Calculated properties

- Li4Hf2Se5S (space group Pm): GGA-PBEsol onset of strong absorption (10 per μm) 2.229 eV, reflectance at 589 nm 31.19 %, refractive index at 589 nm 3.494, extinction coefficient at 589 nm 0.338, refractive index at 193 nm 2.276, extinction coefficient at 193 nm 1.943
- CsFr₃BrCl₃ (space group Amm2, no. 38): DD-r2SCANH onset of strong absorption (10 per μm) 8.081 eV, reflectance at 589 nm 4.412 %, refractive index at 589 nm 1.532, extinction coefficient at 589 nm 0.000, refractive index at 193 nm 1.685, extinction coefficient at 193 nm 0.000
- ZnPb₅S₃Te₃ (space group P3m1, no. 156), constrained to the Pb₅CdS₃Te₃ lattice: HSE onset of strong absorption (10 per μm) 1.803 eV, reflectance at 589 nm 48.37 %, refractive index at 589 nm 5.341, extinction coefficient at 589 nm 1.084, refractive index at 193 nm 1.192, extinction coefficient at 193 nm 1.811
- SnIn₂ZnSb₄ (space group Fmm2, no. 42): HSEsol onset of strong absorption (10 per μm) 1.477 eV, reflectance at 589 nm 41.94 %, refractive index at 589 nm 3.977, extinction coefficient at 589 nm 1.622, refractive index at 193 nm 0.881, extinction coefficient at 193 nm 2.238
- Al4CO4 (space group Cmc21), -0.5% uniaxial strain along [100]: r²SCAN onset of strong absorption (10 per μm) 5.679 eV, reflectance at 589 nm 8.308 %, refractive index at 589 nm 1.810, extinction coefficient at 589 nm 0.000, refractive index at 193 nm 2.279, extinction coefficient at 193 nm 0.389; vs experimental value: unstrained Al4CO4 (orthorhombic): refractive index = 1.985 (at 589 nm, least principal value)
- SiSSe (space group P2₁/c, no. 14), under uniaxial strain of -1% in the [001] direction: HSE06+D3 onset of strong absorption (10 per μm) 4.402 eV, reflectance at 589 nm 14.84 %, refractive index at 589 nm 2.253, extinction coefficient at 589 nm 0.000, refractive index at 193 nm 2.916, extinction coefficient at 193 nm 1.099
- TaSn₂AlO₆ (space group Fm3̄m, no. 225): HSE onset of strong absorption (10 per μm) 3.323 eV, reflectance at 589 nm 20.91 %, refractive index at 589 nm 2.685, refractive index at 193 nm 2.493, extinction coefficient at 193 nm 2.850
- AgCa₂LiCl₆ (space group R3, no. 146), at 0.5 gigapascals: r²SCAN onset of strong absorption (10 per μm) 5.671 eV, reflectance at 589 nm 8.216 %, refractive index at 589 nm 1.804, extinction coefficient at 589 nm 0.000, refractive index at 193 nm 2.212, extinction coefficient at 193 nm 0.260
- Pb₅GeO₈ (space group P1̄, no. 2): PBE0 onset of strong absorption (10 per μm) 4.226 eV, reflectance at 589 nm 15.98 %, refractive index at 589 nm 2.332, extinction coefficient at 589 nm 0.000, refractive index at 193 nm 2.152, extinction coefficient at 193 nm 1.586
- PbMg2Cl6 (space group P-31m), +3.38% shear strain between [1-100] and [11-20]: BEEF-vdW onset of strong absorption (10 per μm) 4.419 eV, reflectance at 589 nm 10.60 %, refractive index at 589 nm 1.966, extinction coefficient at 589 nm 0.000, refractive index at 193 nm 1.205, extinction coefficient at 193 nm 0.517
- HfSi₃C₄ (space group Amm2, no. 38), Imm2 chemical order, 42% hetero-pairs: r²SCAN onset of strong absorption (10 per μm) 2.995 eV, reflectance at 589 nm 28.66 %, refractive index at 589 nm 3.304, extinction coefficient at 589 nm 0.026, refractive index at 193 nm 2.774, extinction coefficient at 193 nm 2.020
- Zn₄Cd₂Mg₆Te₃Se₉ (space group Pm, no. 6): GGA-PBEsol onset of strong absorption (10 per μm) 2.716 eV, reflectance at 589 nm 23.46 %, refractive index at 589 nm 2.863, extinction coefficient at 589 nm 0.200, refractive index at 193 nm 1.996, extinction coefficient at 193 nm 2.037
- Ruddlesden-Popper SnBa₂O₄ (space group I4/mmm, no. 139), +2% [110] uniaxial strain, lateral dimensions fixed: HSE onset of strong absorption (10 per μm) 5.231 eV, reflectance at 589 nm 9.969 %, refractive index at 589 nm 1.923, extinction coefficient at 589 nm 0.000, refractive index at 193 nm 2.342, extinction coefficient at 193 nm 0.373
- MoBa₃O₆ (space group C2/m, no. 12): HSE onset of strong absorption (10 per μm) 4.171 eV, reflectance at 589 nm 15.33 %, refractive index at 589 nm 2.287, extinction coefficient at 589 nm 0.000, refractive index at 193 nm 1.644, extinction coefficient at 193 nm 0.643
- Mg2LaTaO6 (space group R-3): DD-r2SCANH onset of strong absorption (10 per μm) 6.926 eV, reflectance at 589 nm 9.492 %, refractive index at 589 nm 1.891, extinction coefficient at 589 nm 0.000, refractive index at 193 nm 2.409, extinction coefficient at 193 nm 0.000
- BiSr₂SbO₆ (space group R3̄, no. 148): MS2 onset of strong absorption (10 per μm) 3.151 eV, reflectance at 589 nm 16.48 %, refractive index at 589 nm 2.367, extinction coefficient at 589 nm 0.000, refractive index at 193 nm 1.918, extinction coefficient at 193 nm 1.096
- Ni2In-type SrF₂, at 12 gigapascals: r2SCAN-L onset of strong absorption (10 per μm) 8.135 eV, reflectance at 589 nm 5.657 %, refractive index at 589 nm 1.624, extinction coefficient at 589 nm 0.000, refractive index at 193 nm 1.769, extinction coefficient at 193 nm 0.000; vs experimental value: SrF2 (Fm-3m) at ambient pressure: refractive index = 1.442 (at 589 nm, 298 K)
- Al₃InAs₃P (space group Amm2, no. 38), +3% [100]/[001] shear strain: revTPSS onset of strong absorption (10 per μm) 2.524 eV, reflectance at 589 nm 33.20 %, refractive index at 589 nm 3.709, extinction coefficient at 589 nm 0.189, refractive index at 193 nm 1.248, extinction coefficient at 193 nm 2.625
- Mg₂SiO₄ (space group P3̄m1, no. 164), under uniaxial strain of -2.25% in the [11̄00] direction: LAK onset of strong absorption (10 per μm) 7.113 eV, reflectance at 589 nm 5.680 %, refractive index at 589 nm 1.626, extinction coefficient at 589 nm 0.000, refractive index at 193 nm 1.858, extinction coefficient at 193 nm 0.061; vs experimental value: unstrained Mg2SiO4 (olivine): refractive index = 1.651 (at 589 nm, mean index)
- GaNaTe₂ (space group P4̄m2, no. 115), biaxial ε∥ = -0.5%, (001) plane: PBE0 onset of strong absorption (10 per μm) 3.581 eV, reflectance at 589 nm 19.25 %, refractive index at 589 nm 2.559, extinction coefficient at 589 nm 0.104, refractive index at 193 nm 2.553, extinction coefficient at 193 nm 1.646
- Ga₅H₉ (space group I4mm, no. 107), at 2 gigapascals: r2SCAN+D3(BJ) onset of strong absorption (10 per μm) 2.860 eV, reflectance at 589 nm 20.11 %, refractive index at 589 nm 2.626, extinction coefficient at 589 nm 0.000, refractive index at 193 nm 1.492, extinction coefficient at 193 nm 1.641
- AlTlPo₂ (space group I4/mcm, no. 140), under biaxial strain of +4.5% in the (001) plane, other dimensions fixed: HSE onset of strong absorption (10 per μm) 1.942 eV, reflectance at 589 nm 35.09 %, refractive index at 589 nm 3.783, extinction coefficient at 589 nm 0.661, refractive index at 193 nm 1.492, extinction coefficient at 193 nm 2.165
- In₃AsS₃ (space group Cm, no. 8): v2-sregTM onset of strong absorption (10 per μm) 2.464 eV, reflectance at 589 nm 24.67 %, refractive index at 589 nm 2.942, extinction coefficient at 589 nm 0.288, refractive index at 193 nm 1.616, extinction coefficient at 193 nm 1.885
- HfZr2SiO8 (space group Pmmn): HSE onset of strong absorption (10 per μm) 5.585 eV, reflectance at 589 nm 11.75 %, refractive index at 589 nm 2.043, extinction coefficient at 589 nm 0.000, refractive index at 193 nm 2.738, extinction coefficient at 193 nm 0.582
- AlLuB₂O₆ (space group R3̄, no. 148): DD-r2SCANH onset of strong absorption (10 per μm) 9.851 eV, reflectance at 589 nm 6.291 %, refractive index at 589 nm 1.670, extinction coefficient at 589 nm 0.000, refractive index at 193 nm 1.779, extinction coefficient at 193 nm 0.000
- SnSi5N8 (space group Pm), +4.5% shear strain between [010] and [001]: HSE onset of strong absorption (10 per μm) 5.884 eV, reflectance at 589 nm 11.00 %, refractive index at 589 nm 1.992, extinction coefficient at 589 nm 0.000, refractive index at 193 nm 2.430, extinction coefficient at 193 nm 0.255
- SrGa2P2 (space group P63/mmc), on the lattice of SrAl2P2: r²SCAN onset of strong absorption (10 per μm) 2.246 eV, reflectance at 589 nm 36.55 %, refractive index at 589 nm 4.038, extinction coefficient at 589 nm 0.274, refractive index at 193 nm 1.254, extinction coefficient at 193 nm 2.500
- AlGaS2Se (space group Cmc21): rev-vdW-DF2 onset of strong absorption (10 per μm) 3.039 eV, reflectance at 589 nm 25.62 %, refractive index at 589 nm 3.050, extinction coefficient at 589 nm 0.000, refractive index at 193 nm 2.577, extinction coefficient at 193 nm 2.293
- BeNa₂GeAs₂ (space group P3m1, no. 156): HSE onset of strong absorption (10 per μm) 2.285 eV, reflectance at 589 nm 32.53 %, refractive index at 589 nm 3.637, extinction coefficient at 589 nm 0.245, refractive index at 193 nm 1.764, extinction coefficient at 193 nm 2.329
- TiGeO₄ (space group C2/m, no. 12), C2/m chemical order, 75% hetero-pairs: GGA-PBEsol onset of strong absorption (10 per μm) 3.249 eV, reflectance at 589 nm 18.35 %, refractive index at 589 nm 2.498, extinction coefficient at 589 nm 0.000, refractive index at 193 nm 2.507, extinction coefficient at 193 nm 1.132
- SrAsH (space group R3m, no. 160): GGA-PBEsol onset of strong absorption (10 per μm) 1.673 eV, reflectance at 589 nm 33.60 %, refractive index at 589 nm 3.479, extinction coefficient at 589 nm 0.947, refractive index at 193 nm 1.695, extinction coefficient at 193 nm 1.865
- ZrPbS₃ (space group Pm3̄m, no. 221): HSE onset of strong absorption (10 per μm) 2.209 eV, reflectance at 589 nm 39.78 %, refractive index at 589 nm 4.414, extinction coefficient at 589 nm 0.095, refractive index at 193 nm 1.375, extinction coefficient at 193 nm 1.721